amorphous InGaZnO4 of low density (5.53 g/cm³), O atom (bonded to 2 In and 1 Zn; 3.16 Å from the defect) at an O vacancy holding one H (charge -1; as H on metal; the missing O was bonded to 3 In and 1 Zn; nearest metals Zn at 2.1 Å, In at 2.3 Å, In at 2.5 Å, In at 2.5 Å and In at 2.8 Å)
functional: r²SCAN
remark: such values missed their lab check; a learned potential made the glass; it may ionize in a larger cell; metals trap two of the electrons, and in HSE06 such forms are almost never as stable as charge +1
quadrupole coupling C_Q of ¹⁷O: 5.16 MHz
field-gradient asymmetry η: 0.63

In-Zn-O in the amorphous phase (In:Zn at. ratio 2:1), O atom (bonded to 4 In at 2.07 to 2.34 Å), melt-quench model no. 8, without defects
functional: r²SCAN
remark: such values missed their lab check; a learned potential made the glass
quadrupole coupling C_Q of ¹⁷O: 2.93 MHz
field-gradient asymmetry η: 0.52

a-InGaZnO (In:Ga:Zn = 2:3:1), O atom (bonded to 1 In and 2 Ga; 2.56 Å from the defect) at an O vacancy with one H 2.9 Å away (charge -1; as H on metal; the missing O was bonded to 1 In and 2 Ga; the metals nearest to the vacant site are Ga at 1.4 Å, Ga at 1.6 Å, In at 2.2 Å, Ga at 2.8 Å and Ga at 3.5 Å)
functional: r²SCAN
remark: such values missed their lab check; a learned potential made the glass; metals trap two of the electrons, and in HSE06 such forms are almost never as stable as charge +1
quadrupole coupling C_Q of ¹⁷O: 4.37 MHz
field-gradient asymmetry η: 0.16

Ga-Zn-O in the amorphous phase (Ga:Zn at. ratio 1:1), O atom (bonded to 2 Ga and 1 Zn; 2.97 Å from the defect) at interstitial H (charge -1; as a hydroxyl; nearest metals Ga at 2.3 Å, Zn at 2.4 Å, Zn at 2.6 Å, Zn at 2.7 Å and Zn at 2.9 Å)
functional: LAK on r2SCAN geometries
remark: such values missed their lab check; a learned potential made the glass; metals trap two of the electrons
quadrupole coupling C_Q of ¹⁷O: 4.45 MHz